First-principles data

DFT-HSE06 predicts that the tantalum zirconium carbide Ta5ZrC3 (space group P3m1, #156) has a computed band gap of 0.00 eV. DFT-r2SCAN gives intermetallic TaPtAl (space group F-43m, #216) (-3.6% uniaxial strain parallel to [110]) a computed band gap of 0.32 eV. DFT-HSE06 predicts that Br6 Ge1 Sc1 Tl1 (space group P312, #149) has a computed band gap of 3.61 eV. DFT-r2SCAN gives LaLuO3 (space group P63/mmc) (on the lattice of LaScO3) a computed band gap of 3.65 eV. In the lab, unstrained LaLuO3 (perovskite, Pnma) shows an optical gap of 5.6 eV.